We ran LAK on r2SCAN geometries on an O atom (neighbours Ga at 1.82 Å (which has 3 O), Ga at 1.87 Å (4 O), In at 2.38 Å (5 O); 2.36 Å from the defect) at an O vacancy holding one H (charge +1; as H on metal; the missing O was bonded to 1 In and 2 Ga; nearest metals Ga at 1.9 Å, In at 2.1 Å, Ga at 2.4 Å, Zn at 2.8 Å and In at 3.6 Å) in a-In–Ga–Zn–O with cation ratio In:Ga:Zn = 1:2:1 (remark: such values missed their lab check; a learned potential made the glass) and found that its ¹⁷O QCC (C_Q) is 6.35 MHz and its EFG asymmetry parameter η is 0.27.
When an O atom (bonded to 2 In and 1 Ga at 1.86 to 2.10 Å) in a-In–Ga–Zn–O with cation ratio In:Ga:Zn = 10:1:1 (pristine structure from quench run 7) is calculated with LAK on r2SCAN geometries (remark: such values missed their lab check; a learned potential made the glass), the ¹⁷O QCC (C_Q) is 4.96 MHz.
When an O atom (bonded to 3 In and 1 Zn; 3.41 Å from the defect) at interstitial H (charge -1; as a hydroxyl; nearest metals Zn at 2.2 Å, In at 2.3 Å, In at 2.6 Å, In at 2.8 Å and In at 3.4 Å) in amorphous In-Zn oxide (In:Zn = 5:1) is calculated with HSE06 on r2SCAN geometries (remark: such values missed their lab check; a learned potential made the glass; it may ionize in a larger cell; metals trap two of the electrons, and in HSE06 such forms are almost never as stable as charge +1), the ¹⁷O QCC (C_Q) is 2.49 MHz.
We ran DFT (r2SCAN) on an O atom (bonded to 3 In; 3.10 Å from the defect) at an O vacancy (charge 0; the missing O was bonded to 3 Ga; nearest metals Ga at 1.4 Å, Ga at 1.6 Å, Ga at 2.3 Å, In at 3.2 Å and In at 3.7 Å) in amorphous ternary oxide containing indium and gallium in a mole ratio of 1 to 2 (remark: such values missed their lab check; a learned potential made the glass; includes a lasting rearrangement of the glass) and found that its ¹⁷O QCC (C_Q) is 5.50 MHz and its EFG asymmetry parameter η is 0.55.
We ran HSE06 on r2SCAN geometries on an O atom (bonded to 2 In and 2 Zn; 2.06 Å from the defect) at interstitial H (charge -1; as a hydroxyl; nearest metals Zn at 2.5 Å, Zn at 2.6 Å, Zn at 2.7 Å, Zn at 2.7 Å and In at 2.9 Å) in amorphous ternary oxide containing indium and zinc in a mole ratio of 1 to 3 (remark: such values missed their lab check; a learned potential made the glass; it may ionize in a larger cell; metals trap two of the electrons, and in HSE06 such forms are almost never as stable as charge +1; includes a lasting rearrangement of the glass) and found that its ¹⁷O QCC (C_Q) is -2.30 MHz.
We ran LAK on r2SCAN geometries on an O atom (bonded to 4 Zn at 1.91 to 2.17 Å) in amorphous ternary oxide containing gallium and zinc in a mole ratio of 1 to 2 (pristine structure from quench run 3) (remark: such values missed their lab check; a learned potential made the glass) and found that its ¹⁷O QCC (C_Q) is 1.36 MHz.
We ran HSE06 on r2SCAN geometries on an O atom (bonded to 4 In; 3.95 Å from the defect) at an O vacancy holding two H (charge +2; as one H on metal and a hydroxyl; the missing O was bonded to 2 In and 2 Ga; nearest metals Ga at 1.8 Å, In at 2.4 Å, Ga at 2.4 Å, In at 2.4 Å and Ga at 3.4 Å) in amorphous In-Ga oxide (In:Ga = 3:1) (remark: such values missed their lab check; a learned potential made the glass) and found that its ¹⁷O QCC (C_Q) is -2.45 MHz.
We ran r2SCAN with semicore states on an O atom (bonded to 2 In and 1 Ga at 1.95 to 2.13 Å) in amorphous ternary oxide containing indium and gallium in a mole ratio of 2 to 1 (pristine structure from quench run 7) (remark: such values missed their lab check; a learned potential made the glass) and found that its ¹⁷O QCC (C_Q) is 4.64 MHz.
We ran HSE06 on r2SCAN geometries on an O atom (bonded to 1 In and 2 Ga; 2.75 Å from the defect) at interstitial H (charge -1; as a hydroxyl; nearest metals Ga at 2.6 Å, Ga at 2.7 Å, Ga at 2.8 Å, Ga at 2.9 Å and Ga at 3.0 Å) in amorphous In-Ga oxide (In:Ga = 1:5) (remark: such values missed their lab check; a learned potential made the glass; metals trap two of the electrons, and in HSE06 such forms are almost never as stable as charge +1; includes a lasting rearrangement of the glass) and found that its ¹⁷O QCC (C_Q) is 6.29 MHz.
When an O atom (bonded to 2 In, 1 Ga and 1 Zn; 3.13 Å from the defect) at an O vacancy holding two H (charge 0; as two H on metals; the missing O was bonded to 1 In and 2 Ga; nearest metals Ga at 2.0 Å, Ga at 2.2 Å, In at 2.7 Å, In at 3.4 Å and In at 3.6 Å) in a-In–Ga–Zn–O with cation ratio In:Ga:Zn = 3:1:1 is calculated with DFT (r2SCAN) (remark: such values missed their lab check; a learned potential made the glass), the ¹⁷O QCC (C_Q) is 2.60 MHz and the EFG asymmetry parameter η is 0.58.
When an O atom (bonded to 2 In and 1 Ga; 2.55 Å from the defect) at an O vacancy holding one H (charge +1; as H on metal; the missing O was bonded to 1 In, 2 Ga and 1 Zn; nearest metals Ga at 2.0 Å, Zn at 2.1 Å, In at 2.3 Å, Ga at 2.4 Å and Ga at 3.4 Å) in a-In–Ga–Zn–O with cation ratio In:Ga:Zn = 2:3:1 is calculated with DFT (r2SCAN) (remark: such values missed their lab check; a learned potential made the glass; includes a lasting rearrangement of the glass), the ¹⁷O QCC (C_Q) is 4.61 MHz and the EFG asymmetry parameter η is 0.43.
We ran LAK on r2SCAN geometries on an O atom (bonded to 3 Ga; 3.86 Å from the defect) at interstitial H (charge +1; as a hydroxyl; nearest metals Ga at 2.4 Å, Ga at 2.7 Å, Ga at 3.1 Å, Ga at 3.3 Å and Ga at 3.3 Å) in amorphous form of Ga<sub>2</sub>O<sub>3</sub> (remark: such values missed their lab check; a learned potential made the glass) and found that its ¹⁷O QCC (C_Q) is 5.58 MHz.
We ran DFT (r2SCAN) on an O atom (bonded to 3 Ga; 3.51 Å from the defect) at an O vacancy (charge +2; the missing O was bonded to 1 In, 2 Ga and 1 Zn; nearest metals In at 2.0 Å, Ga at 2.3 Å, Zn at 2.4 Å, Ga at 2.4 Å and In at 2.7 Å) in a-In–Ga–Zn–O with cation ratio In:Ga:Zn = 1:3:2 (remark: such values missed their lab check; a learned potential made the glass; includes a lasting rearrangement of the glass) and found that its ¹⁷O QCC (C_Q) is 5.08 MHz and its EFG asymmetry parameter η is 0.37.
When an O atom (bonded to 2 In and 1 Ga; 3.47 Å from the defect) at an O vacancy (charge +2; the missing O was bonded to 3 In; nearest metals In at 2.1 Å, In at 2.2 Å, In at 2.4 Å, Ga at 3.2 Å and In at 3.3 Å) in amorphous form of InGaZnO<sub>4</sub> is calculated with LAK on r2SCAN geometries (remark: such values missed their lab check; a learned potential made the glass), the ¹⁷O QCC (C_Q) is 4.00 MHz.
We ran HSE06 on r2SCAN geometries on an O atom (bonded to 2 In, 1 Ga and 1 Zn; to 2 In, 1 Ga and 2 Zn without the defect; 2.90 Å from the defect) at an O vacancy (charge 0; the missing O was bonded to 3 In and 1 Zn; nearest metals Zn at 1.9 Å, In at 1.9 Å, In at 2.1 Å, In at 2.3 Å and Ga at 3.3 Å) in amorphous In-Ga-Zn oxide (In:Ga:Zn = 2:1:3) (remark: such values missed their lab check; a learned potential made the glass) and found that its ¹⁷O QCC (C_Q) is -2.29 MHz.
When an O atom (bonded to 4 Zn at 1.96 to 2.07 Å) in amorphous ternary oxide containing gallium and zinc in a mole ratio of 1 to 5 (pristine structure from quench run 4) is calculated with LAK on r2SCAN geometries (remark: such values missed their lab check; a learned potential made the glass), the ¹⁷O QCC (C_Q) is 1.68 MHz.
When an O atom (bonded to 4 In at 2.06 to 2.35 Å) (the higher in coupling of 2 such) in a-In–Ga–Zn–O with cation ratio In:Ga:Zn = 4:1:1 (pristine structure from quench run 5) is calculated with r2SCAN with semicore states (remark: such values missed their lab check; a learned potential made the glass), the ¹⁷O QCC (C_Q) is -1.58 MHz.
When an O atom (bonded to 2 In and 1 Ga; 3.35 Å from the defect) at an O vacancy holding one H (charge +1; as H on metal; the missing O was bonded to 1 In and 2 Ga; nearest metals Ga at 1.7 Å, Ga at 2.1 Å, In at 2.5 Å, Ga at 3.0 Å and Zn at 3.6 Å) in a-In–Ga–Zn–O with cation ratio In:Ga:Zn = 3:2:1 is calculated with DFT (r2SCAN) (remark: such values missed their lab check; a learned potential made the glass), the ¹⁷O QCC (C_Q) is 5.73 MHz and the EFG asymmetry parameter η is 0.19.
We ran DFT (r2SCAN) on an O atom (bonded to 1 In and 2 Ga; 3.16 Å from the defect) at an O vacancy (charge +2; the missing O was bonded to 2 In and 2 Zn; nearest metals Zn at 2.2 Å, In at 2.2 Å, Zn at 2.6 Å, In at 2.6 Å and Ga at 3.3 Å) in amorphous In-Ga-Zn oxide (In:Ga:Zn = 5:1:6) (remark: such values missed their lab check; a learned potential made the glass) and found that its ¹⁷O QCC (C_Q) is 5.93 MHz and its EFG asymmetry parameter η is 0.04.
When an O atom (bonded to 1 In, 1 Ga and 2 Zn; 3.13 Å from the defect) at interstitial H (charge -1; as a hydroxyl; nearest metals Ga at 2.4 Å, Ga at 2.6 Å, Zn at 2.7 Å, Ga at 2.8 Å and In at 3.0 Å) in a-In–Ga–Zn–O with cation ratio In:Ga:Zn = 1:4:1 is calculated with HSE06 on r2SCAN geometries (remark: such values missed their lab check; a learned potential made the glass; it may ionize in a larger cell; metals trap two of the electrons, and in HSE06 such forms are almost never as stable as charge +1), the ¹⁷O QCC (C_Q) is 2.39 MHz.
When an O atom (bonded to 3 Ga; 3.66 Å from the defect) at an O vacancy holding two H (charge +2; as one H on metal and a hydroxyl; the missing O was bonded to 2 Ga and 2 Zn; nearest metals Ga at 1.9 Å, Zn at 1.9 Å, Ga at 2.4 Å, Zn at 2.5 Å and Zn at 3.3 Å) in amorphous ternary oxide containing gallium and zinc in a mole ratio of 2 to 1 is calculated with HSE06 on r2SCAN geometries (remark: such values missed their lab check; a learned potential made the glass), the ¹⁷O QCC (C_Q) is 5.29 MHz.
We ran LAK on r2SCAN geometries on an O atom (bonded to 4 In; 3.03 Å from the defect) at an O vacancy holding one H (charge -1; as H on metal; the missing O was bonded to 4 In; nearest metals In at 1.9 Å, In at 2.2 Å, In at 2.4 Å, In at 2.4 Å and In at 3.4 Å) in amorphous form of In<sub>2</sub>O<sub>3</sub> (remark: such values missed their lab check; a learned potential made the glass; it may ionize in a larger cell; metals trap two of the electrons, and in HSE06 such forms are almost never as stable as charge +1; includes a lasting rearrangement of the glass) and found that its ¹⁷O QCC (C_Q) is -1.63 MHz.
When an O atom (bonded to 4 In; 2.94 Å from the defect) at an O vacancy holding one H (charge +1; as H on metal; the missing O was bonded to 4 In; nearest metals In at 1.9 Å, In at 2.4 Å, In at 2.4 Å, In at 2.8 Å and Zn at 3.5 Å) in amorphous In-Zn oxide (In:Zn = 2:1) is calculated with LAK on r2SCAN geometries (remark: such values missed their lab check; a learned potential made the glass), the ¹⁷O QCC (C_Q) is 2.46 MHz.
When an O atom (bonded to 3 In and 1 Zn; 4.00 Å from the defect) at an O vacancy (charge 0; the missing O was bonded to 1 In and 2 Ga; nearest metals In at 1.6 Å, Ga at 1.7 Å, Ga at 2.2 Å, Zn at 3.4 Å and Zn at 3.5 Å) in amorphous In-Ga-Zn oxide (In:Ga:Zn = 2:1:1) is calculated with LAK on r2SCAN geometries (remark: such values missed their lab check; a learned potential made the glass), the ¹⁷O QCC (C_Q) is -2.52 MHz.
When an O atom (bonded to 2 Ga and 1 Zn; 3.68 Å from the defect) at interstitial H (charge -1; as a hydroxyl; nearest metals Zn at 2.3 Å, Ga at 2.3 Å, Ga at 2.4 Å, Ga at 2.7 Å and Ga at 3.0 Å) in amorphous Ga-Zn oxide (Ga:Zn = 5:1) is calculated with LAK on r2SCAN geometries (remark: such values missed their lab check; a learned potential made the glass; metals trap two of the electrons; includes a lasting rearrangement of the glass), the ¹⁷O QCC (C_Q) is 5.69 MHz.
When an O atom (bonded to 2 In and 1 Ga at 1.88 to 2.17 Å) in amorphous ternary oxide containing indium and gallium in a mole ratio of 1 to 1 (pristine structure from quench run 8) is calculated with r2SCAN with semicore states (remark: such values missed their lab check; a learned potential made the glass), the ¹⁷O QCC (C_Q) is 5.63 MHz.
When an O atom (bonded to 4 Zn; 3.44 Å from the defect) at an O vacancy (charge 0; the missing O was bonded to 4 Zn; nearest metals Zn at 1.6 Å, Zn at 1.9 Å, Zn at 1.9 Å, Zn at 3.0 Å and In at 3.6 Å) in a-In–Ga–Zn–O with cation ratio In:Ga:Zn = 1:1:4 is calculated with LAK on r2SCAN geometries (remark: such values missed their lab check; a learned potential made the glass), the ¹⁷O QCC (C_Q) is 2.13 MHz.
When an O atom (bonded to 2 Ga and 1 Zn; 3.32 Å from the defect) at an O vacancy holding two H (charge +2; as one H on metal and a hydroxyl; the missing O was bonded to 2 Ga and 1 Zn; nearest metals Ga at 1.9 Å, Ga at 1.9 Å, Ga at 3.5 Å, Zn at 3.8 Å and Ga at 3.8 Å) in amorphous ternary oxide containing gallium and zinc in a mole ratio of 1 to 1 is calculated with HSE06 on r2SCAN geometries (remark: such values missed their lab check; a learned potential made the glass; includes a lasting rearrangement of the glass; the sign means little, as η is near 1), the ¹⁷O QCC (C_Q) is -5.37 MHz.